Q: What does hybrid DFT (HSE06) give for a Zn-for-Bi substitution (Zn_Bi) in trirutile-type MgBi2O6 (1 in every 8 substituted) (remark: doubtful: the cell isn't fully relaxed)?
A: The calculated widest gap in the density of states around E_F is 1.251 eV, the calculated energy of the lowest unoccupied state relative to the highest occupied state is 1.251 eV, the net spin magnetization integrated over the cell is 3 Bohr magnetons and the largest local spin magnetic moment μ_spin is 0.850 Bohr magnetons.
Experiment gives MgBi2O6 (P42/mnm) a band gap of 1.8 eV (approximate, n-type conducting).

Q: What does DFT (r2SCAN) give for a neutral Nb-on-Ta antisite in Sr2TaNbO6 (space group P4/mmm) (40-atom cell)?
A: The average nearest-neighbor outward relaxation at the defect site is 0.024 Å and the displacement d_max of the most displaced host atom is 0.025 Å.

Q: What does HISS give for Sn substituting for Co (site 2 of 2) in C14 TaCo2 (space group P63/mmc) (1 in 24)?
A: The density of electronic states g(E) within roughly 0.4 eV on either side of the Fermi level is 0.361 states/eV per atom, the degree of spin polarisation around E_F is 28.80 %, the net spin magnetization integrated over the cell is 49.8 Bohr magnetons and the largest local spin magnetic moment μ_spin is 2.213 Bohr magnetons.

Q: What does EAM (force field) give for Co3AlCu3 intermetallic (space group Cm)?
A: The V/N is 12.1 Å³ per atom.

Q: What does DFT (r2SCAN) give for neutral antisite Ge on the Ni sublattice (Ge_Ni) in Sr3Ni4Ge4 (strontium nickel germanide) (space group I-43m) (33-atom cell, μ_i = μ_i(pure element))?
A: The ΔE_f is 0.86 eV.

Task: estimate the PET-OMat-S (machine-learned potential) result for Sr2NiCu (space group P63/mmc).
Answer: V/N 29.5 Å³ per atom

Task: estimate the DFT-PBEsol result for TiSnSi2O8 (space group Pmmm).
Answer: average electronic part of the relative permittivity 4.806 and long-wavelength index of refraction (isotropic average) 2.192

Task: estimate the DFT-PBEsol result for a (100) film of LuAu3 (about 7 Å thick, with Pd for the outermost Au).
Answer: E_vac − E_F 4.18 eV

Q: What does vdW-DF2 give for a (10-10) slab of ZnPbF6 (zinc lead fluoride) (space group R-3) (film 7.6 angstroms in thickness)?
A: The ionization potential (IP) is 8.95 eV.

Q: What does DFT-PBEsol give for neutral antisite Ge on the Se sublattice (Ge_Se) (site 1 of 3) in SnGe6Se3Te4 (space group Cm) (56-atom cell, μ_i = μ_i(pure element))?
A: The ΔE_f is 1.41 eV.

Q: What does WC give for LaCrFeP2 (lanthanum chromium iron phosphide) (space group I-4m2)?
A: The density of electronic states g(E) within roughly 0.4 eV on either side of the Fermi level is 0.658 states/eV per atom, the degree of spin polarisation around E_F is -13.66 % and the largest local spin magnetic moment μ_spin is 1.621 Bohr magnetons.

Q: What does DFT (LDA) give for a (110) slab of Al2NP (space group Pmc21) (film 9.0 angstroms in thickness)?
A: The CBM depth below vacuum is 3.79 eV.

Q: What does DFT (r2SCAN) give for Ca2PdPtIn12 intermetallic (space group I4/mmm)?
A: The volumetric mass density is 7.191 g cm⁻³, the average nearest-neighbor distance ⟨d_NN⟩ is 2.869 Å, the average distance from Pd to its 8 nearest neighbors is 2.785 Å and the average distance from Pt to its 8 nearest neighbors is 2.790 Å.

Task: estimate the DFT (r2SCAN) result for a neutral Hg monovacancy (V_Hg) (site 6 of 6) in CdHg6Te7 (cadmium mercury telluride) (space group Cm) (simulation box of 42 atoms).
Answer: calculated energy of the lowest unoccupied state relative to the highest occupied state 0.000 eV

Task: estimate the DFT (LDA) result for InSb2Te4 (space group C2/m).
Answer: calculated E_g 0.00 eV

Task: estimate the DFT (r2SCAN) result for ZrSc2Ir6Co3 intermetallic (space group C2/m).
Answer: magnetic moment per atom 0.61 μ_B/atom

Task: estimate the WC result for a (10-11) slab of Li4BaAs2 (lithium barium arsenide) (space group R-3m) (film 11.4 angstroms in thickness) (remark: doubtful: it includes the strain energy of another functional's geometry).
Answer: surface energy σ 0.58 J m-2

Q: What does hybrid DFT (HSE06) give for Ag3SiF7 (space group Cm)?
A: The calculated energy of the lowest unoccupied state relative to the highest occupied state is 2.861 eV.

Task: estimate the HSE03 result for a (10-10) slab of La3AgAl3Ge2 (lanthanum silver aluminum germanide) (space group P-62m) (film 18.9 angstroms in thickness) (remark: doubtful: it includes the strain energy of another functional's geometry).
Answer: surface energy σ 0.93 J m-2

Q: What does r²SCAN+rVV10 give for a neutral Sr monovacancy (V_Sr) (next to 6 Ca and 8 Sr) in Sr3Ca4 intermetallic (space group I4/mmm) (simulation box of 35 atoms)?
A: The density of electronic states g(E) within roughly 0.4 eV on either side of the Fermi level is 1.306 states/eV per atom.

Q: What does DFT (r2SCAN) give for CaAu2In2 (space group I4/mmm)?
A: The density of electronic states g(E) within roughly 0.2 eV on either side of the Fermi level is 0.457 states/eV per atom.

Q: What does PBEsol+SOC give for Pu2RuOsB8 (space group Amm2) (remark: not the ground state)?
A: The magnetic moment per atom is 0.64 μ_B/atom.

Q: What does r²SCAN+D3(BJ) give for a neutral Sn monovacancy (V_Sn) in La2SnI2 (lanthanum tin iodide) (space group P-3m1) (35-atom cell, μ_i = μ_i(pure element)) (remark: doubtful)?
A: The ΔE_f is 3.05 eV.

Q: What does r²SCAN+D3(BJ) give for ordered ZrPtS0.5Se3.5 (space group P3m1)?
A: The density of electronic states g(E) within roughly 0.4 eV on either side of the Fermi level is 0.140 states/eV per atom.

Task: estimate the DFT (r2SCAN) result for Mn4CoPd2Ni intermetallic (space group I4/mmm).
Answer: density of electronic states g(E) within roughly 0.4 eV on either side of the Fermi level 0.274 states/eV per atom, degree of spin polarisation around E_F 7.01 % and largest local spin magnetic moment μ_spin 3.840 Bohr magnetons

Task: estimate the AM05 result for Ti substituting for Zr in Zr3Au2Al (space group Fd-3m) (1 in 12) (remark: doubtful: it includes the strain energy of another functional's geometry).
Answer: substitution energy E_sub 0.38 eV

Task: estimate the DFT (r2SCAN) result for a Ga-for-Ge substitution (Ga_Ge) (site 2 of 2) in SiGe2N4 (space group P21/m) (1 in every 8 substituted) (remark: doubtful: the moment doesn't fit the electron count, so bands are partly filled on this k-mesh).
Answer: net spin magnetization integrated over the cell 0.877 Bohr magnetons and largest local spin magnetic moment μ_spin 0.212 Bohr magnetons

Q: What does DFT-PBEsol give for a neutral Pt monovacancy (V_Pt) in W2IrPt intermetallic (space group P4/mmm) (36-atom cell, μ_i = μ_i(pure element))?
A: The ΔE_f is 3.31 eV.

Q: What does DFT (r2SCAN) give for Sr2PtSn6 intermetallic (space group P-3m1)?
A: The density of electronic states g(E) within roughly 0.2 eV on either side of the Fermi level is 0.420 states/eV per atom.

Q: What does DFT-PBEsol give for CaMg2Al2N4 (calcium magnesium aluminum nitride) (space group Cm)?
A: The energy at which optical absorption first reaches 10 per micrometre is 3.450 eV, the 589 nm reflectivity is 18.51 %, the real part of the complex refractive index at 589 nm is 2.510, the Im(ñ) at 589 nm is 0.000, the real part of the complex refractive index at 193 nm is 2.128 and the Im(ñ) at 193 nm is 1.247.

Task: estimate the DFT (r2SCAN) result for a neutral Ag vacancy (site 4 of 5) in Ag12InAl3 (space group P4/mmm) (32-atom cell).
Answer: average nearest-neighbor outward relaxation at the defect site -0.036 Å and displacement d_max of the most displaced host atom 0.139 Å

Task: estimate the r²SCAN+D3(BJ)-ATM result for the (10-11) surface of Ag5Al2 (space group R-3m) (10.0 Å film) (remark: doubtful: the cells may differ in a second way, such as a distortion that only some of them made, so their differences needn't come from the stated change).
Answer: density of electronic states g(E) within roughly 0.2 eV on either side of the Fermi level 0.314 states/eV per atom